Simulation summary

r²SCAN-D4/SMD//B3LYP-D4 predicts that Si–Si bond scission by HF2⁻ in water for the silicon model cluster SiH2(SiH3)–SiH3 (2 further explicit waters, etchant at 1 mol/L, associative path) (remark: this method missed its lab check) has a Gibbs energy barrier at 25 °C (largest rise from the reactants or any minimum reached first) of 97.8 kJ/mol and a log10 of the Eyring rate per bond in s⁻¹ (25 °C, 1 mol/L of etchant) of -4.3. PBE0-D3(BJ)/SMD//B3LYP-D4 gives peracetic acid (PAA) oxidation of the Si–Si bond of the Si model cluster SiF3–SiH(SiH3)2 in aqueous solution (3 further explicit waters, etchant at 1 mol/L, multistep oxidation) (remark: this method missed its lab check) a Gibbs energy barrier at 25 °C (largest rise from the reactants or any minimum reached first) of 39.3 kJ/mol and a log10 of the Eyring rate per bond in s⁻¹ (25 °C, 1 mol/L of etchant) of 5.9. LC-ωPBE-D3(BJ)/SMD//B3LYP-D4 predicts that the cleavage of the Si–N bond of the silicon nitride cluster model Si(NH2)3-NH2 by H3PO4 in aqueous solution (2 further explicit waters, etchant at 1 mol/L, associative path) (remark: this method missed its lab check; ωB97M-V's Si-N barriers are far below those from measured etch rates) has a Gibbs energy barrier at 25 °C (largest rise from the reactants or any minimum reached first) of 52.5 kJ/mol and a log10 of the Eyring rate per bond in s⁻¹ (25 °C, 1 mol/L of etchant) of 3.6. ωB97M-V/SMD//B3LYP-D4 gives Si-Ge bond breaking by F⁻(aq) in SiGe modeled as a SiH2F-GeH3 cluster (3 further explicit waters, etchant at 1 mol/L, associative path) (remark: this method missed its lab check; ωB97M-V's barriers for Ge and SiGe are far above those from measured etch rates) a Gibbs energy barrier at 25 °C (largest rise from the reactants or any minimum reached first) of 34.2 kJ/mol, a log10 of the Eyring rate per bond in s⁻¹ (25 °C, 1 mol/L of etchant) of 6.8 and a log10 of the second-order Eyring rate constant per bond in L mol⁻¹ s⁻¹ (25 °C, dilute limit) of 7.1. LC-ωPBE-D3(BJ)/SMD//B3LYP-D4 gives the aqueous cleavage of the Si-Si bond of Si(OH)3-SiH2SiH3 (a cluster model of silicon) by HF2⁻ (3 further explicit waters, etchant at 1 mol/L, an alternative to the lowest path found, associative path) (remark: this method missed its lab check) a Gibbs energy barrier at 25 °C (largest rise from the reactants or any minimum reached first) of 71.8 kJ/mol. DLPNO-CCSD(T)/CBS//B3LYP-D4 plus ωB97M-V/SMD solvation predicts that the cleavage of the Si–N bond of the silicon nitride cluster model Si(NH2)2(OH)-NHSiH3 by HF in aqueous solution (2 further explicit waters, etchant at 1 mol/L, an alternative to the lowest path found, associative path) (remark: this method missed its lab check; ωB97M-V's Si-N barriers are far below those from measured etch rates) has a Gibbs energy barrier at 25 °C (largest rise from the reactants or any minimum reached first) of 76.3 kJ/mol. PBE0-D3(BJ)/SMD//B3LYP-D4 gives In–O bond cleavage in InCl2(H2O)-OIn(OH)2(H2O) (a cluster model of In2O3) by HF together with H3O⁺ in aqueous solution (3 further explicit waters, etchant at 1 mol/L, its parts already together, an alternative to the lowest path found, a path on which the metal first binds the new group) (remark: this method missed its lab check; rough, as a constrained structure stands in for a saddle; a structure keeps a stray imaginary mode; the metal has fewer neighbors than in many solids, so may react far more easily than its film; the metal may hold too few waters; ωB97M-V's barriers on metals are below measured ones; forms with a further bridge, which can be much lower, were left out) a Gibbs energy barrier at 25 °C (largest rise from the reactants or any minimum reached first) of 36.6 kJ/mol. r²SCAN-D4/SMD//B3LYP-D4 predicts that the aqueous cleavage of the Si-O bond of Si(CH2OH)(OH)2-OSiH3 (a cluster model of a low-k film or a silane's monolayer) by H3PO4 (3 further explicit waters, etchant at 1 mol/L, associative path) (remark: this method missed its lab check) has a Gibbs energy barrier at 25 °C (largest rise from the reactants or any minimum reached first) of 57.3 kJ/mol and a log10 of the Eyring rate per bond in s⁻¹ (25 °C, 1 mol/L of etchant) of 2.8.